Computed values

- InGa5Al2P6Sb2 in Fmm2: r²SCAN cell volume per atom 22.9 A^3/atom
- CsRbKScH6 in F-43m, no. 216: GGA-PBE formation energy -0.29 eV/atom
- (0 0 1) pyrite-type PdSb2 surface, slab thickness = 6.6 Å: GGA-PBEsol electron work function 4.57 eV
- (0 0 1) CoWP surface in Pnma, no. 62, slab thickness = 10.0 Å: r2SCAN+rVV10 (remark: doubtful: it includes the strain energy of another functional's geometry) surface energy σ 2.89 J/m^2
- ordered Ge0.5Si0.5O2 in C222_1, no. 20: HSE06@PBE theoretical smallest valence-to-conduction band gap at the same k-point 6.302 eV
- (0 1 0) CaZnF4 surface in Cmmm, no. 65, slab thickness = 3.5 Å: vdW-DF-cx theoretical smallest valence-to-conduction band gap at the same k-point 3.833 eV
- Pd in Fm-3m, (001) surface, 5.9 Å film: revPBE electron work function 4.95 eV; vs lab value: Pd (Fm-3m): work function 5.1 eV
- (0001) Co2Ni surface in P-3m1, no. 164, slab thickness = 12.0 Å: MEAM (force field) surface energy σ 1.73 J/m^2